Computed values

WMo2VTe8 (P3m1), neutral Mo vacancy (site 1 of 2), 36-atom cell, from the pure elements by rVV10 → energy of formation 3.09 eV
hexagonal OZr (P-62m), Ag_{Zr} (6-fold site), 1 in 18 by r2SCAN+rVV10 → ΔE_sub 5.03 eV
Rb2LiInF6 (Fm-3m), Ca substituting for Rb, 1 in 8 by DFT (r2SCAN) (remark: doubtful: differences from other cells or methods may come from unequal k-meshes, smearings or other settings) → maximum site-projected spin moment 0.202 μ_B
strontium palladium zinc silicide (Sr2Pd4ZnSi3) (P-4m2) by revTPSS (remark: doubtful: it includes the strain energy of another functional's geometry) → enthalpy of formation -0.68 eV atom⁻¹
titanium vanadium oxide (Ti2VO6) (Pnnm), (100) face, 7.0 Å film by hybrid DFT (HSE06) → specific surface energy 0.92 J m-2
ordered Ga0.125Al0.875P0.375As0.625 (Pm), Ge_{Al} (site 6 of 7), 1 in 14 by DFT (r2SCAN) → a 9.699 Å, unit-cell edge length b 3.974 Å, unit-cell parameter c 9.686 Å, average distance from the dopant site to its 4 nearest neighbors 2.466 Å, change in average atomic volume 0.296 %
FeCo5Au2N2 (I4/mmm) by DFT (PBEsol) → D_calc 11.84 g/cm³, mean nearest-neighbour distance 2.047 Å, a 5.343 Å, unit-cell parameter c 7.588 Å, mean Co–neighbor distance (2 nearest neighbors) 1.889 Å, mean Fe–neighbor distance (2 nearest neighbors) 1.907 Å
Na2TaBiO6 (R3), Cd substituting for Na (site 2 of 2), 1 in 8 by DFT (r2SCAN) → computed occupied-unoccupied gap 0.000 eV
potassium manganese oxide (KMnO4) (Pnma), (001) face, 7.4 Å film by DFT (r2SCAN) → VBM depth below vacuum 7.95 eV
Al5InP4Sb2 (P3m1), Se_{Sb} (next to 1 Al and 3 In), 1 in 6 by hybrid DFT (HSE06) (remark: doubtful: it includes the strain energy of another functional's geometry) → ΔE_sub -0.81 eV
RbAuZnS2 (Cmme), neutral Rb vacancy, 30-atom cell by AK13 → computed maximum bandgap in the neighbourhood of the Fermi energy 3.207 eV, computed occupied-unoccupied gap 0.000 eV
Ir2Rh (P4/mmm), (101) surface, 10.5 Å film by SG4 (remark: doubtful: it includes the strain energy of another functional's geometry) → specific surface energy 3.08 J m-2
ordered InAs0.75Sb0.25 (P1), Sn_{Sb}, 1 in 4 by MS0 (remark: doubtful: it includes the strain energy of another functional's geometry) → ΔE_sub 0.88 eV
Bi3SSc6Te2 (C2/m) by DFT (r2SCAN) → D_calc 6.586 g/cm³, mean nearest-neighbour distance 2.790 Å, a 7.173 Å, unit-cell edge length b 12.37 Å, unit-cell parameter c 7.139 Å, lattice angle β of the conventional cell 109.5 °
CdIrAl2 (Cmcm) by PET-MAD-S 1.6 (machine-learned potential) → Voigt–Reuss–Hill shear modulus 38.01 GPa, VRH Young's modulus 101.6 GPa, highest Γ-point phonon frequency of the simulation cell 355.8 cm⁻¹, Poisson's ratio νH in the Hill approximation 0.336, polycrystalline longitudinal elastic wave velocity vl 4.219 km s⁻¹, speed of sound (shear waves, polycrystal) 2.096 km s⁻¹
cesium silver chloride (CsAgCl2), (001)-oriented slab, about 11 Å thick by PBEsol+D3 → conduction band minimum below the vacuum level 2.34 eV
ordered InSe0.75S0.25 (P2/m), ultrathin sheet, 2 layers by vdW-DF2 → computed energy gap 1.03 eV
zirconium titanium tin selenide (ZrTi2SnSe8) (C2/m), V_{Se}^× (next to 1 Sn, 1 Ti and 1 Zr), 36-atom cell by r2SCAN+D3(BJ) → mean outward NN displacement Δr around the defect 0.211 Å, greatest distance moved by any host atom 0.448 Å
barium indium germanide (Ba3In2Ge4) (C2/m), (001) face, 17.4 Å film by DFT (PBEsol) → DOS near EF (about ±0.2 eV) 0.239 states/eV per atom
yttrium platinum phosphide (YPtP) (P-6m2) by r2SCAN+rVV10 → DOS near EF (about ±0.4 eV) 0.352 states/eV per atom
Ge2HgS2(11-20) (R-3m), 3.6 Å film by optB88-vdW (remark: doubtful: it includes the strain energy of another functional's geometry) → specific surface energy 0.56 J m-2
Cl3HMn, In_{Mn} in a sheet, 1 in 6 by MACE-MPA-0 (machine-learned potential) (remark: not the ground state) → ΔE_sub 0.69 eV
CaPd2PAs (I4mm), Bi substituting for As, 1 in 9 by SevenNet-l3i5 (machine-learned potential) → ΔE_sub 0.92 eV
Pt-Ni-Al compound PtNiAl3 (P21/m) by DFT (r2SCAN) → enthalpy of formation -0.86 eV atom⁻¹
GaInSe3TeZn (P1), In_{i}^×, 35-atom cell by DFT-LDA → computed maximum bandgap in the neighbourhood of the Fermi energy 0.573 eV, computed occupied-unoccupied gap 0.000 eV
silver selenide (Ag5Se) (P-62m) by DFT (r2SCAN) → a 5.118 Å, unit-cell parameter c 4.779 Å
Au-Pd-Sn compound Au2Pd3Sn2 (C2/m) by hybrid DFT (HSE06) (remark: doubtful: it includes the strain energy of another functional's geometry) → enthalpy of formation -0.44 eV atom⁻¹
RbO8 (C2/m), neutral O vacancy (3-fold site), 36-atom cell by optB88-vdW (remark: doubtful: the average over energy may be far from the value at the Fermi level itself, and can even change the other way) → DOS near EF (about ±0.4 eV) 0.407 states/eV per atom
Ni2AuCu (P4mm) by DFT (PBEsol) → net magnetization 0.22 μB/atom
calcium yttrium sulfide (CaYS2) (P63/mmc), (11-20) face, 7.7 Å film by SevenNet-0 (machine-learned potential) → specific surface energy 0.72 J m-2
AgSSeY(10-11) (R-3m), 11.2 Å film by HISS → VBM depth below vacuum 6.09 eV
Ti-Ta-Ni compound Ti2TaNi (P4/mmm) by DFT (PBEsol) (remark: doubtful: it relaxed to a cell whose proportions differ from the given one's by over 8%) → lowest ω_opt(Γ) (< 0 if imaginary) 119.2 cm⁻¹